With DFT-PBEsol, we obtain for AgNiMg2(110) in P4/mmm (6.5-Å-thick slab) an E_surf of 1.16 J m-2. Calculations on Zn3Ru(100) in I4/mmm (5.6-Å-thick slab) with DFT-r2SCAN yield an E_surf of 1.86 J m-2. Calculations on the (010) surface of Co4Ni in Immm (3.5 Å film) with TM (remark: doubtful: it includes the strain energy of another functional's geometry) yield an E_surf of 2.99 J m-2. Calculations on the (110) surface of TaCoCuAl in P4mm (8.0 Å film) with MACE-MPA-0 (machine-learned potential) yield an E_surf of 1.79 J m-2. With PET-OMat-S+D3(BJ) (machine-learned potential), we obtain for HgCd4S4Te(100) in Imm2 (4.2-Å-thick slab) an E_surf of 0.39 J m-2. Calculations on VCa2O4(010) in Pbam (9.2-Å-thick slab) with DFT-r2SCAN yield an E_surf of 1.44 J m-2. Calculations on SnGa6(101) in P4/nbm (4.7-Å-thick slab) with DFT-r2SCAN yield an E_surf of 0.45 J m-2. With DFT-r2SCAN, we obtain for the (110) surface of Ba4CaAg in P4/mmm (8.7 Å film) an E_surf of 0.36 J m-2. With r2SCAN+SOC, we obtain for GaCu2Y2(010) in C2/c (5.4-Å-thick slab) (remark: doubtful: it includes the strain energy of another functional's geometry) an E_surf of 1.32 J m-2. Calculations on Pt4BaSi4(100) in I4/m (12.7-Å-thick slab) with optPBE-vdW (remark: doubtful: it includes the strain energy of another functional's geometry) yield an E_surf of 1.25 J m-2. Calculations on BiSc3S6(010) in P21/m (5.6-Å-thick slab) with DFT-r2SCAN yield an E_surf of 0.77 J m-2. Calculations on the (10-10) surface of MgAu2Ga in P63/mmc (3.8 Å film) with DFT-r2SCAN yield an E_surf of 1.23 J m-2. With SevenNet-0 (machine-learned potential), we obtain for the (11-20) surface of SrPtPdO6 in P312 (10.4 Å film) an E_surf of 0.94 J m-2. With MACE-MPA-0 (machine-learned potential), we obtain for the (100) surface of Cu2SiSSe2 in Cmc21 (11.4 Å film) an E_surf of 0.14 J m-2. Calculations on the (100) surface of GdAu2Si2 in I4/mmm (8.5 Å film) with DFT-PBEsol yield an E_surf of 1.32 J m-2. With MACE-MPA-0 (machine-learned potential), we obtain for the (100) surface of Y4SiGeS2 in I-4m2 (8.5 Å film) an E_surf of 0.80 J m-2. Calculations on the (010) surface of HfNbCoSi2 in C2/m (3.8 Å film) with DFT-r2SCAN yield an E_surf of 2.57 J m-2. Calculations on Ni4CoFe5(110) in P4/mmm (3.5-Å-thick slab) with DFT-HSE06 (remark: doubtful: it includes the strain energy of another functional's geometry) yield an E_surf of 1.95 J m-2. With DFT-HSE06, we obtain for AlInMg(100) in P4/nmm (10.8-Å-thick slab) (remark: doubtful: it includes the strain energy of another functional's geometry) an E_surf of 0.58 J m-2. Calculations on the (110) surface of Ti5RhPd4 in P4/mmm (8.0 Å film) with r2SCAN+D3(BJ) yield an E_surf of 2.44 J m-2. Calculations on the (100) surface of tetragonal TlS in I4/mcm (11.5 Å film) with DFT (LDA) (remark: doubtful: it includes the strain energy of another functional's geometry) yield an E_surf of 0.30 J m-2. With BEEF-vdW, we obtain for NiSiO3(001) in C2/c (7.3-Å-thick slab) (remark: doubtful: it includes the strain energy of another functional's geometry) an E_surf of 1.12 J m-2. Calculations on Pt2Ir2La2P3(100) in I-4m2 (8.2-Å-thick slab) with r2SCAN+SOC (remark: doubtful: it includes the strain energy of another functional's geometry) yield an E_surf of 1.51 J m-2. Calculations on Au6Ca2Sb(10-10) in P-3m1 (16.5-Å-thick slab) with DFT-PBEsol yield an E_surf of 0.93 J m-2.